KLuO2 (space group R-3m) / HSE / calculated least direct gap: 5.55 eV